Computed values

YPb3 (Pm-3m) by PBEsol + Boltzmann transport with electron-phonon scattering (remark: the same calculation in r2SCAN missed its lab check) -> phonon-limited electrical resistivity at 295 K 23.4 μΩ cm, carrier mean free path of the electrons at 295 K, as the ρλ product over the electron-phonon resistivity 4.29 nm
GaAs (#216), ordered substitutional alloy with Si occupying 1/8 of the As sites, Ga8As7Si (F-43m), uncharged cell, stretched in the [111] direction with all other strains free to relax by r²SCAN -> true stress at 1% tensile strain 1.11 GPa, true stress at 2.5% tensile strain 2.86 GPa, true stress at 5% tensile strain 5.66 GPa, true stress at 7.5% tensile strain 8.31 GPa, true stress at 10% tensile strain 10.6 GPa, true stress at 12.5% tensile strain 12.4 GPa
Ru(0001), with a quarter layer of O in hcp hollows (2×2), surface Ru atom (bonded to O and 9 Ru, and to Sn of the adsorbate; 1.1 Å below the adsorbate-free surface's top heavy atom) beside intact adsorbed Sn(NMe2)4, coverage 0.99 per nm² by r²SCAN+rVV10 (remark: at best metastable, as a reacted form is lower; a bond of the surface opens) -> ruthenium–oxygen bond length 1.99 Å, minimum Ru–Ru bond length 2.61 Å, largest bonded Ru–Ru distance 2.77 Å, substrate–adsorbate bond distance d(Ru–Sn) 2.89 Å
SiO2 on the {0001} faces of 4H-SiC, C atom (bonded to 1 N at 1.54 Å and 3 Si at 1.90 to 1.94 Å; bonded to the added N; 3.7 Å into the 4H-SiC from the interface at the Si face (0001) of 4H-SiC) at a C vacancy with 3 N in place of 3 Si beside it (charge -3; 3.8 Å into the 4H-SiC from the interface at the Si face (0001) of 4H-SiC) in a stack by HSE (remark: one small model of the interface; includes a wider rearrangement of the stack; atoms move off their sites) -> IAO partial charge on C in the ground state -0.64 e
amorphous In-Ga-Zn oxide (In:Ga:Zn = 1:1:2), In atom (neighbours O at 2.13, 2.17, 2.17, 2.18, 2.21 and 2.31 Å; nearest metal Zn at 3.01 Å; 3.83 Å from the defect) at interstitial H (charge 0; as H on metal; nearest metals Zn at 1.7 Å, Zn at 2.0 Å, Ga at 2.6 Å, Ga at 3.3 Å and In at 3.3 Å) by HSE06 on r²SCAN geometries (remark: a learned potential made the glass; the structure isn't a minimum in HSE06; this form is never the stable one in HSE06) -> local s spin magnetization inside the PAW sphere -0.003 electrons, spin-up minus spin-down p occupancy of the atom's PAW sphere -0.002 electrons, d contribution to the atomic spin moment inside the PAW sphere 0.001 electrons
the reaction SiCl2I* → SiClI* + Cl* on Si-terminated NiSi2(111) by harmonic transition-state theory on optB88-vdW//rev-vdW-DF2 (remark: the same calculation in rev-vdW-DF2 missed its lab check on barriers) -> log₁₀ of the forward rate constant k_f (s⁻¹) at 200 °C 3.4, log₁₀ of the forward rate constant k_f (s⁻¹) at 300 °C 5.0, log₁₀ of the forward rate constant k_f (s⁻¹) at 400 °C 6.1, log10 of the backward rate constant in site⁻¹ s⁻¹ at 300 °C and unit coverages 4.5
Co ad-cluster of 4 atoms on Cu(111), unreacted with the surface by r²SCAN+rVV10 (remark: this method missed its lab check) -> energy of the heaped or upright form less the flat-lying form 0.67 eV
hydroxylated α-cristobalite SiO2(101) (single silanols, 4.9 OH/nm²), surface O atom (bonded to H and Si, and to Hf of the adsorbate; level with the adsorbate-free surface's top heavy atom) beside intact adsorbed Hf(OiPr)4, θ = 0.61 nm⁻² by r²SCAN on r²SCAN+rVV10 geometries (remark: at best metastable, as a reacted form is lower) -> Bader charge on O in the ground state -1.50 e, QTAIM charge of O in the presence of the core hole, including the hole's charge -1.05 e
gaseous SnH3(SH), name: trihydrido(sulfanyl)tin by ωB97M-V//ωB97X-D3(BJ) -> Sn 5p AO contribution to the excess-electron MO (optimized anion) 39 %, S 3p AO contribution to the excess-electron MO (optimized anion) 26 %, Sn 5s AO contribution to the excess-electron MO (optimized anion) 17 %, H 1s AO contribution to the excess-electron MO (optimized anion) 14 %, root-mean-square orbital radius r_rms of the excess electron (relaxed anion) 2.4 Å
CaZrO3 in its perovskite form, film orientation (110), biaxial strain -2%, space group Pnma (No. 62), pseudocubic frame with a ≤ b by PBEsol on r²SCAN+rVV10 geometries (remark: this method missed its lab check) -> aa component of the electronic dielectric tensor 4.73, ε_∞ (E ∥ b) 4.73, ε_∞ (E ∥ c) 4.61
bare W(110), full inhibitor layer of benzotriazole (bound by benzotriazole → C6H5N3*), 1.48 nm² cell, 2.0 molecules per nm² by rev-vdW-DF2//r²SCAN+rVV10 (remark: r2SCAN+rVV10 missed its lab check on layers' densities and losses; sensitive to the site) -> mean energy of reaction per molecule -5.22 eV, re-adsorption reaction energy of the least strongly bound molecule -4.48 eV
gas-phase dissociation InMe(NMe3)⁺ → In(NMe3) + CH3⁺ by ωB97M-V//ωB97X-D3(BJ) (remark: not checked against measurements) -> ΔE of dissociation at 0 K 5.67 eV
Se-for-Mo substitution in a suspended 2H Janus MoSSe monolayer by HSE (remark: not checked against measurements) -> formation energy when neutral (from solid Se and bcc Mo) 6.39 eV
low-density non-crystalline InGaZnO4 (mass density 5.53 g/cm³), O atom (bonded to 1 In and 3 Ga at 1.87 to 2.31 Å), quenched structure 7, no defects by HSE06 on r²SCAN geometries (remark: such values missed their lab check; a learned potential made the glass) -> ¹⁷O quadrupolar coupling constant C_Q 4.02 MHz
bcc Mo(111) with a flat, clean surface, 155 Å² surface cell by r²SCAN + Boltzmann transport (remark: this method missed its lab check) -> diffuse scattering fraction 1 - p (0 for specular scattering) 0.957, thickness-normalised excess resistivity Δρ·d for one surface of a thick film 11.05 μΩ cm nm, complement of the specularity parameter, 1 - p, before structural relaxation (0 for specular scattering) 0.911, slope of film resistivity versus inverse thickness per surface, thick-film limit, if surface scattering were fully diffuse 11.55 μΩ cm nm
InAs (#216), 1/2[1-10](111) slip, shuffle-type slip, 10×10²⁰ e⁻/cm³ of free carriers by LDA on r²SCAN geometries (remark: not checked against measurements) -> unstable SFE with out-of-plane relaxation only 604 mJ/m²
o-Hf0.5Zr0.5O2(100)/a-SiO2 heterostructure, O atom (bonded to 3 Si at 1.75 to 1.82 Å; 4.5 Å from the defect's centre; 5.1 Å into the amorphous SiO2 from the interface) at an O vacancy (charge +2; 3.3 Å into the amorphous SiO2 from the interface) in a stack by HSE06 ΔSCF (remark: atoms' shifts narrowly missed their lab check; one small model of the interface; the alloy is an ordered stand-in) -> ΔE_B(O 1s) relative to the same atom in the defect-free system 3.02 eV
SiGe (F-43m) with Sb on 6.25% of the Si sites (1.5×10²¹ cm⁻³), ordered alloy, periodic array of neutral dopants, at the undoped r2SCAN lattice, no spin-orbit coupling by TASK on r²SCAN geometries (remark: not checked against measurements; the sampled k-points may miss some valleys) -> E_F − E_C 0.363 eV
solid Ti(C5Me5)(C3H3N2)Cl2 (C3H3N2 has SMILES c1cn[n-]c1), molecular solid crystallizing in P21/c, primitive cell containing 4 formula units by rev-vdW-DF2 -> shortest intermolecular Ti···C distance 4.34 Å
second transition state in the aqueous cleavage of the Si-N bond of SiH(NH2)2-NHSiH3 (a cluster model of hydrogen-rich nitride or polysilazane) by water (helped by H3PO4), 3 further explicit waters, etchant at 1 mol/L, associative path; at this point: 2 H transfers by B3LYP-D4/C-PCM -> distance between the central Si and the leaving N 1.729 Å, unsigned wavenumber of the imaginary mode 770 cm^-1
reaction Ir(acac)3* + O* → Ir(acac)2* + CH3C(O)2CHC(CH3)O* on Ir(111) precovered with 5.0 O per nm², 1.61 nm² cell, acac: acetylacetonate by rev-vdW-DF2 (remark: this method missed its lab check on clean surfaces' barriers; the barrier may be too low, as DFT didn't follow the whole path; the path may rise further; only an estimate, as no saddle converged) -> E_a relative to separately adsorbed reactants 2.66 eV
(32-53) twin boundary in WC-type WC by r²SCAN (remark: not checked against measurements) -> excess energy of the grain boundary per unit area 3.97 J/m², V_exc per unit area 0.29 Å
polar tetragonal (P4mm) BaTiO3(001) slab between the (001) faces of two short-circuited platinum electrodes, thickness 17 cation planes, terminated by BaO, in-plane biaxial strain -2%, face-centered cubic platinum strained to match the ferroelectric, abrupt junctions, single-domain state by TASK on r²SCAN+rVV10 geometries (remark: not checked against measurements) -> out-of-plane internal field E_int in the film (positive if parallel to the polarization) 1.4 MV/cm
bare CoSi2(111), ending in a Si-Co-Si trilayer, C atom (in C8H24N4Ta; bonded to 3 H and N; one of 8 alike) of reacted Ta(NMe2)5 (split into C8H24N4Ta (on Co and Si) and C2H6N (on Si)), coverage 0.91 per nm² by PBEsol ΔSCF on r²SCAN+rVV10 geometries (remark: its lab check passed, but had no case like this; other products may be lower) -> C 1s binding energy (referenced to the Fermi level, calibrated to one measured line) 285.34 eV